First-principles data

Crystal	Theory	Result
cubic GaSb(110)/cubic Y3Al5O12(110)	r2SCAN+rVV10	shortest film–substrate distance 1.92 Å
α-Al(111)/cubic GaSb(111)B, lattice match 4	r2SCAN+rVV10	shortest film–substrate distance 2.47 Å; interface dipole -0.495 eV
cubic HoTl(110)/monoclinic HfZrO4(10-2) [ferroelectric hafnia (210)]	r2SCAN+rVV10	shortest film–substrate distance 2.18 Å; interface dipole 0.605 eV
orthorhombic BaPd(010)/orthorhombic BaPdS2(110)	r2SCAN+rVV10	shortest film–substrate distance 2.33 Å; interface dipole -0.664 eV
Fm-3m TiN(100) on R-3m Bi2GeTe4(0001)	r2SCAN+rVV10	shortest film–substrate distance 3.07 Å; interface dipole -1.30 eV
Cmce Ga(111) on Fm-3m GeTe(110)	r2SCAN+rVV10	shortest film–substrate distance 2.66 Å; interface dipole -0.213 eV
Pm-3m MgAu(110) on Cmc21 Sr2Nb2O7(010)	r2SCAN+rVV10	shortest film–substrate distance 2.01 Å; interface dipole 0.631 eV
Pm-3m TaIr3(110) on I4/mmm Bi2O2Se(103)	r2SCAN+rVV10	shortest film–substrate distance 2.06 Å; interface dipole 0.182 eV
body-centered cubic Li(100)/cubic CsPbF3(100)	r2SCAN+rVV10	shortest film–substrate distance 1.80 Å; interface dipole 0.158 eV
Fm-3m Pt(100) on Pa-3 RuS2(100)	r2SCAN+rVV10	shortest film–substrate distance 2.22 Å; interface dipole 0.986 eV
α-Al(111)/antifluorite K2S(111)	r2SCAN+rVV10	shortest film–substrate distance 3.47 Å; interface dipole 1.12 eV
fluorite-type RaF2(111)/cubic Si(111)	r2SCAN+rVV10	shortest film–substrate distance 1.66 Å